DFT results

- barium hexafluorogermanate (11-20)/molybdenum diselenide (0001) interface: r2SCAN+rVV10 with HSE06 band edges band offset VBM(BaGeF$_{6}$) − VBM(MoSe$_{2}$) -5.52 eV, band offset CBM(BaGeF$_{6}$) − CBM(MoSe$_{2}$) 1.64 eV